Simulation summary

| formula | symmetry | functional | remark | ΔH_f [eV per atom] |
|---|---|---|---|---|
| Al2 Rh1 | C2/m | OFR2 | doubtful: it includes the strain energy of another functional's geometry | -0.60 |